Simulation summary

## gaseous Si(OtBu)3, name: tris(tert-butoxo)silicon
G0W0@ωB97X-D3(BJ)//ωB97X-D3(BJ) results
remark: not checked against measurements
vertical ionization energy from occupied level 1 (counted from the HOMO, degenerate levels as one): 7.3 eV
vertical ionization energy from occupied level 2 (counted from the HOMO, degenerate levels as one): 10.3 eV
vertical ionization energy from occupied level 3 (counted from the HOMO, degenerate levels as one): 10.6 eV
vertical ionization energy from occupied level 4 (counted from the HOMO, degenerate levels as one): 10.9 eV
vertical ionization energy from occupied level 5 (counted from the HOMO, degenerate levels as one): 11.0 eV
vertical ionization energy from occupied level 6 (counted from the HOMO, degenerate levels as one): 11.1 eV

## gaseous GaMe(OtBu), name: (tert-butoxo)(methyl)gallium
G0W0@ωB97X-D3(BJ)//ωB97X-D3(BJ) results
remark: not checked against measurements
vertical ionization energy from occupied level 1 (counted from the HOMO, degenerate levels as one): 7.5 eV
vertical ionization energy from occupied level 2 (counted from the HOMO, degenerate levels as one): 9.9 eV
vertical ionization energy from occupied level 3 (counted from the HOMO, degenerate levels as one): 10.5 eV
vertical ionization energy from occupied level 4 (counted from the HOMO, degenerate levels as one): 11.3 eV
vertical ionization energy from occupied level 5 (counted from the HOMO, degenerate levels as one): 11.9 eV
vertical ionization energy from occupied level 6 (counted from the HOMO, degenerate levels as one): 12.3 eV

## gaseous SnMe(NMe2), name: (dimethylamido)(methyl)tin
G0W0@ωB97X-D3(BJ)//ωB97X-D3(BJ) results
vertical ionization energy from occupied level 1 (counted from the HOMO, degenerate levels as one): 8.2 eV

## gaseous Ag(NH3), name: amminesilver
G0W0@ωB97X-D3(BJ)//ωB97X-D3(BJ) results
remark: not checked against measurements
vertical ionization energy from occupied level 1 (counted from the HOMO, degenerate levels as one): 5.8 eV
vertical ionization energy from occupied level 2 (counted from the HOMO, degenerate levels as one): 10.2 eV
vertical ionization energy from occupied level 3 (counted from the HOMO, degenerate levels as one): 10.4 eV
vertical ionization energy from occupied level 4 (counted from the HOMO, degenerate levels as one): 11.0 eV
vertical ionization energy from occupied level 5 (counted from the HOMO, degenerate levels as one): 11.1 eV
vertical ionization energy from occupied level 6 (counted from the HOMO, degenerate levels as one): 12.5 eV

## gaseous SiF3(NEtMe), name: (ethylmethylamino)trifluorosilane
G0W0@ωB97X-D3(BJ)//ωB97X-D3(BJ) results
vertical ionization energy from occupied level 1 (counted from the HOMO, degenerate levels as one): 9.7 eV
vertical ionization energy from occupied level 2 (counted from the HOMO, degenerate levels as one): 12.8 eV
vertical ionization energy from occupied level 3 (counted from the HOMO, degenerate levels as one): 13.3 eV
vertical ionization energy from occupied level 4 (counted from the HOMO, degenerate levels as one): 13.8 eV
vertical ionization energy from occupied level 5 (counted from the HOMO, degenerate levels as one): 14.4 eV
vertical ionization energy from occupied level 6 (counted from the HOMO, degenerate levels as one): 14.9 eV

## gaseous OsF6, name: osmium hexafluoride
G0W0@ωB97X-D3(BJ)//ωB97X-D3(BJ) results
remark: not checked against measurements
vertical ionization energy from occupied level 1 (counted from the HOMO, degenerate levels as one): 12.5 eV
vertical ionization energy from occupied level 2 (counted from the HOMO, degenerate levels as one): 15.2 eV
vertical ionization energy from occupied level 3 (counted from the HOMO, degenerate levels as one): 15.8 eV
vertical ionization energy from occupied level 4 (counted from the HOMO, degenerate levels as one): 16.1 eV
vertical ionization energy from occupied level 5 (counted from the HOMO, degenerate levels as one): 16.4 eV
vertical ionization energy from occupied level 6 (counted from the HOMO, degenerate levels as one): 17.2 eV

## gaseous Fe(iPr-amd), name: (N,N'-diisopropylacetamidinato)iron
G0W0@ωB97X-D3(BJ)//ωB97X-D3(BJ) results
remark: not checked against measurements; a ground state's spin is unsure
vertical ionization energy from occupied level 1 (counted from the HOMO, degenerate levels as one): 6.2 eV
vertical ionization energy from occupied level 2 (counted from the HOMO, degenerate levels as one): 7.8 eV
vertical ionization energy from occupied level 3 (counted from the HOMO, degenerate levels as one): 8.2 eV
vertical ionization energy from occupied level 4 (counted from the HOMO, degenerate levels as one): 9.6 eV
vertical ionization energy from occupied level 5 (counted from the HOMO, degenerate levels as one): 10.4 eV
vertical ionization energy from occupied level 6 (counted from the HOMO, degenerate levels as one): 10.5 eV

## gaseous AlH2(iBu), name: dihydrido(isobutyl)aluminium
G0W0@ωB97X-D3(BJ)//ωB97X-D3(BJ) results
vertical ionization energy from occupied level 1 (counted from the HOMO, degenerate levels as one): 10.0 eV